Relaxed structures from a DFT study of these cases:
- bulk polar (Pca21) Hf0.5Zr0.5O2; ordered alloy, stress-free
- bulk bcc W; stress-free
- a shorted capacitor of polar (Pca21) Hf0.5Zr0.5O2 (001) between W(110) electrodes; 8 cation planes thick, ordered alloy, bcc W strained to fit the film, abrupt single-domain model

They can include metastable forms, forms that only their symmetry keeps from distorting, and reference structures, such as a clean host or a free molecule. Many lattices were held, and may come from another functional. Learned potentials proposed many of the starting structures, and made any amorphous part.

A periodic stack of film and electrode (1 H, 24 Hf, 96 O, 55 W and 24 Zr atoms), relaxed in r2SCAN+rVV10 with its third lattice vector free:
200
Lattice="5.2453 0 0 0.0046 15.1053 0 -0.3752 3.6662 31.736" pbc="T T T"
Hf 5.119 10.025 0.039
O 0.795 6.588 0.585
O 3.405 11.002 0.629
O 3.392 0.936 0.659
O 0.771 1.531 0.742
O 3.486 5.991 0.792
O 0.852 11.591 0.827
O 1.421 8.964 1.076
O 4.021 13.598 1.128
O 1.38 14.081 1.148
O 4.01 3.527 1.163
O 1.369 4.022 1.153
O 4.053 8.622 1.173
Hf 0.158 2.574 2.425
Hf 0.165 7.565 2.375
Zr 2.742 10.036 2.416
Zr 2.779 15.05 2.432
Zr 2.772 4.918 2.467
Hf 0.168 12.714 2.461
O 1.914 6.64 3.134
O 4.546 0.913 3.183
O 1.917 1.623 3.186
O 4.543 5.962 3.249
O 4.524 11.008 3.156
O 1.893 11.675 3.24
O 3.823 3.559 3.725
O 1.174 3.952 3.709
O 3.808 8.648 3.681
O 1.149 8.966 3.661
O 3.838 13.664 3.702
O 1.204 14.054 3.717
Zr 2.489 7.68 4.932
Hf 5.079 10.036 4.948
Zr 2.391 2.574 5.026
Hf 4.996 4.8 4.973
Zr 2.445 12.697 5.016
Hf 5.053 15.019 4.991
H 5.115 7.248 5.311
O 3.259 5.93 5.645
O 0.581 6.667 5.631
O 3.277 0.867 5.658
O 0.629 1.643 5.697
O 3.314 10.943 5.662
O 0.681 11.689 5.715
O 1.309 4.039 6.249
O 4.093 8.575 6.206
O 1.405 8.98 6.234
O 3.946 3.547 6.27
O 4.015 13.643 6.254
O 1.361 14.071 6.253
Zr 2.793 10.035 7.523
Hf 0.164 12.71 7.543
Zr 2.78 15.043 7.542
Hf 0.149 2.638 7.557
Zr 2.773 4.991 7.55
Hf 0.168 7.732 7.642
O 1.932 1.693 8.152
O 4.556 5.977 8.181
O 1.919 6.732 8.156
O 4.568 10.981 8.201
O 1.949 11.75 8.166
O 4.555 16.024 8.197
O 3.865 3.616 8.785
O 1.217 4.032 8.781
O 3.867 8.641 8.791
O 1.235 9.092 8.817
O 3.866 13.664 8.785
O 1.221 14.09 8.785
Zr 2.439 2.639 10.064
Hf 5.061 4.986 10.06
Zr 2.442 7.688 10.106
Hf 5.054 10.027 10.096
Zr 2.444 12.707 10.078
Hf 5.06 15.039 10.058
O 0.642 1.683 10.669
O 3.272 5.929 10.658
O 0.641 6.739 10.674
O 3.274 10.956 10.686
O 0.644 11.76 10.682
O 3.279 15.995 10.668
O 3.992 3.604 11.303
O 1.353 4.038 11.297
O 3.993 8.628 11.335
O 4 13.664 11.31
O 1.351 14.102 11.31
O 1.347 9.076 11.354
Hf 0.156 2.651 12.55
Zr 2.785 4.998 12.59
Hf 0.172 7.695 12.608
Zr 2.798 10.033 12.631
Hf 0.163 12.712 12.582
Zr 2.789 15.047 12.584
O 1.94 1.708 13.138
O 4.611 5.913 13.144
O 1.976 6.776 13.14
O 1.974 11.811 13.127
O 4.618 10.939 13.162
O 4.585 16.009 13.169
O 3.884 3.575 13.833
O 1.236 4.026 13.813
O 3.877 13.648 13.829
O 1.228 14.111 13.838
O 3.907 8.608 13.874
O 1.257 9.081 13.912
Zr 2.423 2.583 15.064
Hf 5.054 4.938 15.054
Zr 2.44 7.692 15.136
Hf 5.054 10.012 15.131
Zr 2.405 12.746 15.098
Hf 5.036 15.049 15.079
O 3.231 10.948 15.523
O 3.28 5.902 15.551
O 0.634 6.725 15.6
O 0.625 11.783 15.577
O 3.219 15.93 15.588
O 0.611 16.774 15.69
O 1.326 3.917 16.336
O 3.928 3.63 16.4
O 3.927 8.711 16.411
O 3.965 13.636 16.375
O 1.253 14.16 16.401
O 1.287 9 16.547
Hf 0.009 7.551 17.537
Hf 0.101 2.69 17.583
Zr 2.688 4.968 17.567
Zr 2.749 10.18 17.557
Hf 0.163 12.74 17.569
Zr 2.815 14.877 17.657
O 2.117 12.109 17.844
O 4.735 10.856 17.891
O 0.75 5.715 17.969
O 3.332 6.847 17.995
O 4.121 16.319 18.061
O 1.477 16.414 18.443
W 0.72 5.397 19.977
W 3.197 6.857 20.026
W 4.892 10.849 19.97
W 2.124 12.333 19.958
W 1.331 2.692 20.127
W 4.446 13.664 20.148
W 1.534 15.036 20.143
W 4.064 16.411 20.119
W 3.651 4.042 20.15
W 0.256 8.195 20.284
W 2.58 9.542 20.28
W -0.221 3.376 22.296
W 2.152 4.755 22.281
W 4.534 6.103 22.304
W 1.662 7.444 22.329
W 4.04 8.871 22.342
W 1.176 10.286 22.33
W 3.56 11.624 22.297
W 0.695 12.957 22.279
W 3.067 14.347 22.297
W 0.227 15.737 22.313
W 2.618 17.094 22.323
W 3.567 4.05 24.505
W 0.704 5.413 24.506
W 3.099 6.799 24.5
W 0.231 8.187 24.506
W 2.594 9.558 24.524
W -0.263 10.931 24.52
W 2.142 12.306 24.509
W 4.527 13.674 24.507
W 1.654 15.039 24.52
W 4.043 16.417 24.533
W 1.191 17.791 24.512
W 2.119 4.728 26.702
W 4.528 6.114 26.681
W 1.65 7.483 26.693
W 4.023 8.875 26.737
W 1.171 10.254 26.739
W 0.692 12.963 26.718
W 3.082 14.343 26.723
W 0.235 15.761 26.749
W 2.608 17.109 26.744
W -0.268 3.373 26.763
W 3.556 11.587 26.752
W 3.521 4.142 28.845
W 3.039 6.707 28.785
W 0.279 8.217 28.782
W 1.753 15.006 28.79
W 2.086 12.173 28.947
W 4.586 13.697 28.853
W 0.618 5.425 28.965
W 2.619 9.471 28.98
W 4.896 10.791 28.993
W 4.046 16.318 29.011
W 1.166 17.889 28.956
O 1.003 13.636 30.213
O 3.834 12.368 30.316
O 2.991 17.864 30.332
O 0.291 6.993 30.481
O 2.903 7.904 30.507
O 0.204 17.022 30.578
Zr 2.034 6.259 31.631
Hf 4.663 8.568 31.624
Zr 2.06 16.326 31.625
Zr 2.189 11.198 31.69
Hf 4.694 18.702 31.671
